We ran DFT-r2SCAN on Mg₂Y₃Sc [P4/mmm] (uniaxial ε_[100] = +3%, ε⊥ = 0) and found that its average nearest-neighbor distance ⟨dNN⟩ is 3.355 angstrom, its min. Y–1NN distance is 3.348 angstrom and its longest Y–X distance (X = first-shell neighbor) is 4.166 angstrom.

When SrHfV₂O₈ [P3̄m1] is calculated with r2SCAN+D3(BJ), the heat of formation is -3.06 eV atom⁻¹.

We ran r2SCAN+D3(BJ)-ATM on ZnCd₂C₃N₆ [C2/m] (remark: without LO-TO splitting) and found that its highest Γ-point phonon frequency is 2056 1/cm.

We ran DFT-r2SCAN on La₂NiZn [Amm2] (remark: without LO-TO splitting) and found that its highest Γ-point phonon frequency is 173 1/cm.

We ran TM on Ag₃WO₃F₃ [R3] (remark: doubtful) and found that its hole effective mass mh* harmonically averaged over directions is 3.934 m0.

We ran rSCAN on ordered HfS₁.₅Te₀.₅ [P3m1] (remark: doubtful: it includes the strain energy of another functional's geometry) and found that its heat of formation is -1.59 eV atom⁻¹.

We ran DFT-r2SCAN on ordered Mg₀.₇₅Hg₀.₂₅Te [P4̄3m] and found that its mean atomic volume is 34.2 Å^3/atom.

We ran HISS on YLuPBiO8 [I-4m2] and found that its calculated band gap is 3.82 eV.

We ran DFT-HSE06 on Ti₄Co₂Al₃Ga₃ [I4/mmm] (remark: doubtful) and found that its mean atomic volume is 14.5 Å^3/atom.

We ran DFT (LDA) on BaSrAuSb [F4̄3m] and found that its hole effective mass mh* harmonically averaged over directions is 0.231 m0.

We ran optPBE-vdW on BePb2S3 [Immm] and found that its DOS within ~0.2 eV of EF is 0.095 states/eV per atom.

We ran DFT-PBEsol on ordered Sr₀.₂₅Ca₀.₇₅Sb₂ [Cm] and found that its density ρ is 5.833 g/cm^3, its average nearest-neighbor distance ⟨dNN⟩ is 3.056 angstrom, its unit-cell parameter a is 9.311 angstrom, its cell length b is 8.563 angstrom, its c-axis length is 8.805 angstrom and its interaxial angle β in the conventional cell is 106.5 deg.

When AgV₄GaC₂ [P6̄m2] is calculated with DFT-r2SCAN, the density ρ is 6.935 g/cm^3, the average nearest-neighbor distance ⟨dNN⟩ is 2.194 angstrom, the unit-cell parameter a is 2.915 angstrom, the c-axis length is 13.19 angstrom and the average nearest-neighbor distance at the 12-coordinate Ag site is 2.891 angstrom.

We ran MACE-MPA-0 (machine-learned potential) on Hg₈S₆TeSe [Pm] and found that its mean atomic volume is 28.8 Å^3/atom.

When LiCu₂VSe₂S₂ [P2] is calculated with PET-OMat-S (machine-learned potential), the heat of formation is -0.72 eV atom⁻¹.

We ran DFT-PBEsol on SrCaSbI [R3m] and found that its C13 is 16.40 GPa, its C33 is 35.62 GPa, its C44 is 14.75 GPa, its polycrystalline Poisson's ratio ν (Hill average) is 0.262, its isotropic aggregate VP is 3.228 km s⁻¹ and its transverse acoustic velocity vT in polycrystalline form is 1.833 km s⁻¹.